First-principles data

Ru2Ba3O7 (I4/mmm), double counting: following, kelvin: 600 by r2SCAN+DMFT at 600 K => magnetic-ion PDOS normalized to the total DOS at the poorer DMFT gap edge (0 when the gap is absent or determined by a wide band) 0.00 %
Co7Ge (Pmm2), double counting: fixed, kelvin: 600 by r2SCAN+DMFT at 600 K with a fixed double counting => magnetic-ion PDOS normalized to the total DOS at the poorer DMFT gap edge (0 when the gap is absent or determined by a wide band) 0.00 %
perovskite VSrO3, double counting: following, kelvin: 600 by r2SCAN+DMFT at 600 K => magnetic-ion PDOS normalized to the total DOS at the poorer DMFT gap edge (0 when the gap is absent or determined by a wide band) 0.00 %
AlGa3Ni9Tc3 (P4/mmm), double counting: fixed, kelvin: 600 by r2SCAN+DMFT at 600 K with a fixed double counting => magnetic-ion PDOS normalized to the total DOS at the poorer DMFT gap edge (0 when the gap is absent or determined by a wide band) 0.00 %
Mn7Os3 (P21), double counting: fixed, kelvin: 600 by r2SCAN+DMFT at 600 K with a fixed double counting => magnetic-ion PDOS normalized to the total DOS at the poorer DMFT gap edge (0 when the gap is absent or determined by a wide band) 0.00 %
PtFe8 (I4/mmm), double counting: fixed, kelvin: 600 by r2SCAN+DMFT at 600 K with a fixed double counting => magnetic-ion PDOS normalized to the total DOS at the poorer DMFT gap edge (0 when the gap is absent or determined by a wide band) 0.00 %
Ir2Fe (Immm), j: 1.0, double counting: fixed, kelvin: 600 by r2SCAN+DMFT at 600 K with J = 1 eV and a fixed double counting => magnetic-ion PDOS normalized to the total DOS at the poorer DMFT gap edge (0 when the gap is absent or determined by a wide band) 0.00 %
CrRbF6 (R-3), double counting: following, kelvin: 600 by r2SCAN+DMFT at 600 K => magnetic-ion PDOS normalized to the total DOS at the poorer DMFT gap edge (0 when the gap is absent or determined by a wide band) 73 %